Calculated properties

## C₈H₆S₂ (P2₁/c), +1.5% uniaxial strain along [001], other dimensions held
PBEsol+D3(BJ) results
directionally averaged hole effective mass (harmonic mean): 5.342 m0

## WSe₃ (P4/mbm)
DFT (LDA) results
remark: doubtful: it includes the strain energy of another functional's geometry
E_f: 0.17 eV per atom

## C₆H₁₄O₅ (C2), at 4.5 GPa
r2SCAN+D3(BJ) results
effective mass of electrons: 2.77 m0

## TlMgSbBr6 (P312), at 2 GPa
DD-RSH-CAM results
theoretical band-gap energy: 3.77 eV